Calculated properties

As₃Nb₃PSb₂Ta₃ in C2, no. 5, under biaxial strain of -2.25% in the (001) plane by r2SCANh => strain energy E_s 24.20 meV per atom, mean in-plane stress (negative in compression) -9.890 GPa
Rb2CaThTe4 in P2/m by LMBJ (remark: doubtful) => m_h* (harmonic average over directions) 0.727 mₑ
mercury bromide HgBr₃ in C2, no. 5 by MS-PBEl (remark: doubtful: it relaxed to a cell whose proportions differ from the given one's by over 8%) => ΔH_f -0.36 eV per atom
HfO₈Si₂Sn in P2/m, no. 10 by GGA-PBEsol => m_h* (harmonic average over directions) 1.474 mₑ, Hill shear modulus 133.5 GPa, Young's modulus E in the Hill approximation 340.0 GPa, isotropic Poisson ratio (VRH) 0.273, polycrystalline P-wave velocity 8.026 km s⁻¹
CaNOY in P4/mmm, no. 123 by WC => ΔH_f -2.40 eV per atom
2H-AlAuO₂ by r²SCAN => crystallographic density D_x 9.550 g/cc, average nearest-neighbor distance ⟨d_NN⟩ 1.969 angstrom, a 2.899 angstrom, c 12.23 angstrom, average nearest-neighbor distance around Au (CN = 2) 2.115 angstrom
MoAg₈ intermetallic in I4/mmm, no. 139 by HSE => ΔH_f 0.26 eV per atom
SrYAu₂Ga₂ intermetallic in P3̄m1, no. 164 by BEEF-vdW => ΔH_f -0.72 eV per atom